SrCoPdO6 [P-31m, #162], +1% uniaxial strain along [0001]
functional: optPBE-vdW
largest spin moment on one atom: 1.103 μB